Crystal & Space group & Functional & Result & experimental value \\
\hline
Lu₂MoO₆ & I4₁/acd & r²SCAN & ρ 8.16 g/cm3; cohesive energy 6.62 eV per atom & - \\
PbVO3 & P4mm & GGA-PBE & ρ 7.02 g/cm3; formation energy with respect to competing phases 85 meV per atom; cohesive energy 5.42 eV per atom & - \\
α-cristobalite AlPO₄ & - & GGA-PBE & ρ 2.14 g/cm3; formation energy with respect to competing phases -96 meV per atom; cohesive energy 5.86 eV per atom & density 2.28 g/cm³ (orthorhombic (pseudotetragonal), calculated from X-ray cell) \\
Ni₄O₅ & C2/m & r²SCAN & ρ 6.06 g/cm3; cohesive energy 4.72 eV per atom; N(EF) 0.30 per eV per atom & - \\
CaMn₂Sb₂ & P-3m1 & r²SCAN & ρ 4.95 g/cm3; cohesive energy 3.37 eV per atom & - \\
CsMgP & P4/nmm & GGA-PBE & ρ 3.42 g/cm3; cohesive energy 2.54 eV per atom & - \\
NpPdPb & P6₃/mmc & GGA-PBE & ρ 13.85 g/cm3; formation energy with respect to competing phases 22 meV per atom; cohesive energy 4.13 eV per atom; N(EF) 1.93 per eV per atom & - \\
KRe₂N₅ & R-3m & r²SCAN+rVV10 & ρ 5.05 g/cm3; formation energy with respect to competing phases 307 meV per atom; cohesive energy 5.05 eV per atom & - \\
BaCO₃ & P2₁/m & GGA-PBE & ρ 3.97 g/cm3; formation energy with respect to competing phases 43 meV per atom; cohesive energy 6.07 eV per atom & BaCO3 (Pnma): density 4.29 g/cm³ (293 K) \\
TaNi3 & P21/m & r²SCAN & ρ 12.36 g/cm3; cohesive energy 5.82 eV per atom; N(EF) 0.43 per eV per atom & - \\
CoPtO₃ & Fddd & r²SCAN+U & ρ 8.82 g/cm3; formation energy with respect to competing phases 182 meV per atom & - \\
FeVF₈ & P2₁ & r²SCAN+rVV10 & ρ 3.22 g/cm3; formation energy with respect to competing phases 11 meV per atom; cohesive energy 4.51 eV per atom & - \\
NaH₂IO₅ & P-1 & r²SCAN+rVV10 & ρ 3.95 g/cm3; formation energy with respect to competing phases 80 meV per atom; cohesive energy 3.23 eV per atom & - \\
LaCdSbO & P4/nmm & r²SCAN & ρ 6.98 g/cm3; formation energy with respect to competing phases -34 meV per atom; cohesive energy 4.52 eV per atom & - \\
Lu3FeO6 & Cm & r²SCAN & ρ 8.28 g/cm3; cohesive energy 6.67 eV per atom & - \\
Li₂Mg₅B₄N₈ & C2 & r²SCAN & ρ 1.88 g/cm3; cohesive energy 4.97 eV per atom & - \\